DFT results

Formula; Symmetry; Case; Method; Remark; Result
the gas-phase dissociative electron attachment e⁻ + ScCl2(OEt) → ScCl(OEt) + Cl⁻; -; -; ωB97M-V//ωB97X-D3(BJ); not checked against measurements; 0 K thermochemical limit for the reaction 1.65 eV
gaseous As(O)H; -; name: hydridooxoarsenic; CCSD(T)//ωB97X-D3(BJ); not checked against measurements; "ionisation energy (vertical) 10.15 eV; IP_ad (cation rearranges during geometry optimization) 8.28 eV; electron affinity (vertical) 1.08 eV; EA_adiab 1.24 eV; vertical photodetachment energy of the anion 1.26 eV"
Cl/Si(100)-(2×1) (two Cl per dimer, one on each atom); -; one impact of a neutral 50 eV Ar atom, incident at 75° from the normal, on a line that passes 1.52 Å from Cl 1.9 Å above the top and 0.90 Å from Cl 1.9 Å above the top, slab at 0 K, at the moment of the greatest force on the projectile; r2SCAN molecular dynamics; one trajectory, not a mean; "instantaneous force on the projectile 17.5 eV/Å; projectile–Cl nearest-neighbor distance 1.85 angstrom; projectile depth d below the host's uppermost atom (d < 0 above it) -3.44 angstrom; projectile kinetic energy 43.18 eV"
one Ti atom on free-standing monolayer GaSe with one Se vacancy in the upper face; -; -; RPBE on r2SCAN+rVV10 geometries; "the same calculation in r2SCAN+rVV10 missed its lab check; a lower state that displaces an atom of the sheet isn't counted"; "depth of the deepest binding site below the free-atom energy (positive if bound) 4.36 eV; energy of the most strongly bound site measured from the adatom state on the pristine sheet -3.38 eV"
(In, Ta) co-doped monoclinic ZrO₂ (P21/c) with 6.25% In and 6.25% Ta on the cation sites; -; stress-free, Zr₂₈In₂Ta₂O₆₄ SQS supercell, one configuration; r2SCAN meta-GGA; -; "εr^S (static, mean) 20.5; smallest principal component of the clamped static dielectric tensor 16.7; middle principal static relative permittivity at fixed strain 21.5; highest principal static k value at fixed strain 23.1"
gas-phase reaction MoHCl3(NCMe)2 → MoCl2(NCMe)2 + HCl; -; NCMe: acetonitrile; PBE0-D3(BJ); "not checked against measurements; the products need a change of spin"; "one-step enthalpic barrier at 298 K 126.4 kJ/mol; ΔS^‡ for one step at 298 K, 1 bar 21 J/(mol K)"
bare Co(0001); -; "reaction MoO2Cl2 → MoO2Cl* + Cl* at a full inhibitor layer of (dimethylamino)trimethylsilane (bound by SiMe3(NMe2) → SiC5H14N* + ½ H2; 2.0 per nm²), 1.47 nm² cell, gas at 10 Pa"; transition-state theory on rev-vdW-DF2//r2SCAN+rVV10; "not checked against measurements; from a constrained structure, not a true saddle; the product can fall back, so it assumes a further step that takes 1 s; with estimated vibrations"; "log10 of net reaction events per site per second at 250 °C, disregarding competing reactions 3.0; log10 of net reaction events per site per second at 400 °C, disregarding competing reactions 2.4; log10 of net reaction events per site per second at 550 °C, disregarding competing reactions 1.9"
clean W(110) surface; -; "reaction [C4H10O3P]H* + MoO2Cl2 → [C4H10O3P]MoOCl2(OH)* at a full inhibitor layer of butylphosphonic acid (bound by BuPO3H2 → PC4H10O3* + ½ H2; 5.4 per nm²), 1.48 nm² surface unit cell, gas-phase pressure of 10 Pa"; transition-state theory on rev-vdW-DF2//r2SCAN+rVV10; "not checked against measurements; the adsorbed precursor is ionized, so this holds only at about one per cell; the product can fall back, so it assumes a further step that takes 1 s; with estimated vibrations"; "log10 of net reaction events per site per second at 250 °C, disregarding competing reactions -13.2; log10 of net reaction events per site per second at 400 °C, disregarding competing reactions -13.5; log10 of net reaction events per site per second at 550 °C, disregarding competing reactions -13.5"
β-Si₃N₄; P6₃/m; C–Hf defect pair (CSi–HfSi), charge state -1, C1 symmetry, close to Cs; PBEsol at r2SCAN's lattice; -; shortest C–N bond length at the defect 1.375 angstrom
(110) surface of tantalum carrying 0.8 Cl per nm² on the terrace; -; etch step *TaCl3 + *Cl → TaCl4(g) (the Ta is an adatom, and takes Cl from the terrace), surface area of 1.23 nm² per cell; rev-vdW-DF2//r2SCAN+rVV10; "not checked against measurements; its electronic state is in doubt; the open-shell product is less sure"; desorption energy of the volatile product 4.48 eV
C-type Y₂O₃; -; N–vacancy defect pair (NO–VY), lowest-energy structure taken separately for each charge; DD-r2SCAN; "its two charges lie on unlike sites or axes; not checked against measurements"; "ε(+/0) − Ev 2.99 eV; rate of change with pressure of ET − EV for the (+1/0) level 28 meV/GPa; shift per unit pressure of the (+1/0) trap depth measured from the conduction band edge, EC − ET 1 meV/GPa"
reaction IrCl(CO)⁺(g) → Ir(CO)⁺(g) + Cl(g); -; -; ωB97M-V//ωB97X-D3(BJ); not checked against measurements; ΔE_diss(0 K) 2.70 eV
gaseous (tert-butylimido)tris(diethylamido)niobium (Nb(NtBu)(NEt2)3); -; N atom (bonded to C and Nb), free gas-phase molecule; PBEsol ΔSCF on r2SCAN+rVV10 geometries; its lab check passed, but lacked some of these elements; "N 1s binding energy (referenced to the vacuum level, calibrated to one measured line) 401.84 eV; shift in N 1s core ionisation energy relative to nitrogen attached to 3 H in NH₃ gas -3.68 eV"
gas-phase dissociative electron attachment e⁻ + TaCl4(NHMe) → TaCl3(NHMe)⁻ + Cl; -; -; PBE0-D3(BJ)//ωB97X-D3(BJ); "not checked against measurements; a ground state's spin is unsure"; 0 K thermochemical limit for the reaction 2.73 eV
slab model of the orthorhombic Pbcn Hf₀.₅Zr₀.₅O₂ (011) surface (free-standing, 8 cation layers); -; Miller indices referred to a 4.9 × 5.7 × 5.2 Å cell, alternating Hf and Zr planes, clean surface; one-shot HSE06 on r2SCAN+rVV10 orbitals and geometries; "not checked against measurements; the k-mesh can miss a band edge"; "electron affinity χ referenced to the bulk CBM on the side with the higher vacuum level 2.34 eV; electron affinity measured from the bulk EC to the lower of the two surface vacuum levels 2.06 eV"
an O vacancy near the interface of amorphous SiO2 on amorphous InGaZnO4; -; 0.7 Å into the amorphous InGaZnO4 from interface 2, total charge +2, reaction: H in the O vacancy + H on a nearby anion → the vacancy + H2; HISS; "one path at one site in one model; may include a change elsewhere in the stack; not checked against measurements"; "activation energy of the forward reaction 1.75 eV; ETS − EFS 0.66 eV; ΔE_rxn 1.09 eV"
a single Fe adatom on graphene; -; unreacted with the surface; rev-vdW-DF2; the same calculation in r2SCAN+rVV10 missed its lab check; E_bind vs. free atom (> 0 if bound) 0.86 eV
amorphous InGaZnO₄ cooled from the melt at 3 K/ps; -; "O atom (bonded to 1 In and 2 Ga; 2.60 Å from the defect) at interstitial H (charge -1; as a hydroxyl; nearest metals Ga at 2.4 Å, In at 2.6 Å, Ga at 2.7 Å, Ga at 2.9 Å and Zn at 3.1 Å)"; r2SCAN meta-GGA; "such values missed their lab check; a learned potential made the glass; metals trap two of the electrons, and in HSE06 such forms are almost never as stable as charge +1"; "¹⁷O quadrupole coupling C_Q (eQV_zz/h) 4.34 MHz; EFG asymmetry parameter η 0.70"
Mo; Im-3m; step running along the [1-11] direction on the (110) facet, vicinal (4 3 -1), 8.9 Å terraces, step height 1 ML, no reconstruction, avg. over Mo sites with CN = 10 for r_cut = 3.25 Å; DFT (PBEsol); -; "z − z_bulk (z along the outward normal of the vicinal surface) -0.09 angstrom; mean bond strain with respect to the bulk crystal -1.4 %; mean energy of the filled d states (EF set to zero) -2.36 eV"
HBr/a-SiO₂ with 4.1 surface OH groups per nm²; -; adsorbed without dissociation, 0.69/nm²; r2SCAN+rVV10; "this method missed its lab check; one small patch, and a learned potential made the glass; the surface is metastable, as it has a lower form"; energy of adsorption, negative when adsorption is favorable -0.49 eV
O1 Zn1; P6₃mc; Fe substituting for Zn at the I1 intrinsic stacking fault on (0001), net charge +1 e; r2SCAN meta-GGA; not checked against measurements; "dopant segregation energy at the site closest to the fault plane, taken from the side of the polar fault with the lower dopant energy, negative values meaning segregation is favored 0.022 eV; minimum segregation energy over sites near the planar fault, for the side of the polar fault on which the defect has the lower energy, negative if bound to the fault 0.001 eV"
hydroxylated α-Al₂O₃(0001) surface with 15.3 bridging OH groups per nm²; -; "band of the Mo-F stretch of F bonded to Mo (mixed with the bend of OH bonded to two Al; the higher in wavenumber of 2 such; one mode per cell) at the reacting site after the step O-H* + MoF6 → O-MoF5* + HF, in-plane cell area of 1.4 nm²"; DFT (PBEsol); the product may have lower forms; ⟨d⟩ of the stretching bonds 1.869 angstrom
a stack of α-In2Se3 (fourfold side down), α-In2Se3 (fourfold side up) and α-In2Se3 (fourfold side down) (bottom to top) in AbBcA CaBbC AbBcA stacking; -; sites lettered from the bottom, anions in capitals; optB86b-vdW; not checked against measurements; "van der Waals gap between the facing atomic planes of layers 1 and 2 from the bottom 3.010 angstrom; van der Waals gap between the facing atomic planes of layers 2 and 3 from the bottom 2.960 angstrom"
Ca-doped tetragonal (P42/nmc) Hf₀.₅Zr₀.₅O₂ with Ca on 3.12% of cation sites and compensating vacancies on 1.56% of O sites; -; epitaxially strained to the (111) plane of the polar phase at -3% biaxial strain, in its own lowest-energy orientation, single Zr₁₆Hf₁₅CaO₆₃ SQS; r2SCAN+rVV10; the tetragonal cell is distorted, and is tetragonal only on average; "cell volume divided by the number of cation sites 34.21 Å3; mean of the two in-plane normal stresses (positive in tension) -0.4 GPa"
a single Ru adatom on one layer of pseudomorphic Rh on Ir(111); -; -; DFT (PBEsol); "the same calculation in r2SCAN+rVV10 missed its lab check on metal adatoms; the added element's arrangement is assumed"; adsorption energy referenced to the isolated gas-phase atom (negative if bound) -5.253 eV
gas-phase reaction La(OiPr)3 → La(OH)(OiPr)2 + propene; -; -; transition-state theory on r2SCAN-D4//PBE0-D3(BJ); not checked against measurements; "log10 of the high-pressure-limit unimolecular rate constant k∞ in s⁻¹ at 200 °C -16.2; log10 of the high-pressure-limit unimolecular rate constant k∞ in s⁻¹ at 300 °C -11.0; log10 of the high-pressure-limit unimolecular rate constant k∞ in s⁻¹ at 400 °C -7.4"
potassium interstitial in amorphous MgAl₂O₄; -; q = +1, cell-to-cell mean; HSE06 on r2SCAN geometries; "not checked against measurements; a learned potential made the glass; a lower path may be missing"; overall barrier to travel 10 Å from the most stable position 3.56 eV
one Mo atom filling a single Ni vacancy 4.2 Å beneath the Al/Ni-terminated (110) facet of NiAl; -; -; RPBE on rescaled rev-vdW-DF2 geometries; the same calculation in rev-vdW-DF2 missed its lab check on pure metals; energy to replace one nickel atom with molybdenum, using solid molybdenum and ferromagnetic solid nickel as reservoirs 1.63 eV
gas-phase reaction InCl3(OH2) → InCl3 + H2O; -; -; ωB97M(2)//PBE0-D3(BJ); this method missed its lab check; enthalpy of bond dissociation at 298 K 79.3 kJ/mol
reaction 7 AlH3(N(CH3)3)(g) + TiI4(g) → Al3Ti(s) + 4 AlH2I(g) + 7 N(CH3)3(g) + 13/2 H2(g); -; -; RPBE//rev-vdW-DF2; this method missed its lab check, putting depositions too far uphill; "electronic energy of reaction 0.90 eV; free energy of reaction, ΔGr, at 200 °C and a partial pressure of 1 bar for each gas -5.65 eV; free energy of reaction, ΔGr, at 300 °C and a partial pressure of 1 bar for each gas -6.88 eV; free energy of reaction, ΔGr, at 400 °C and a partial pressure of 1 bar for each gas -8.12 eV"
Cu; Fm-3m; freestanding 0.72 nm (100) film, slab of 4 atomic layers, ordered H adlayer (7.8 atoms/nm²) on the top surface, 300 K, transport along [001]; RPBE on rescaled r2SCAN geometries; not checked against measurements; "ballistic conductance per width G/W at -0.2 eV relative to the Fermi level 6.62 G₀/nm; ballistic conductance per width G/W at -0.1 eV relative to the Fermi level 5.52 G₀/nm; ballistic conductance per width G/W at +0.1 eV relative to the Fermi level 5.67 G₀/nm; ballistic conductance per width G/W at +0.2 eV relative to the Fermi level 5.71 G₀/nm"
non-crystalline Ga₂O₃; -; "Ga atom (bonded to 5 O; 3.43 Å from the defect) at an O vacancy holding one H (charge -1; as H on metal; the missing O was bonded to 3 Ga; nearest metals Ga at 1.7 Å, Ga at 1.8 Å, Ga at 2.5 Å, Ga at 3.0 Å and Ga at 3.7 Å)"; r2SCAN meta-GGA; "such values missed their lab check; a learned potential made the glass; metals trap two of the electrons, and in HSE06 such forms are almost never as stable as charge +1"; "⁷¹Ga C_Q -18.7 MHz; EFG asymmetry parameter η 0.69"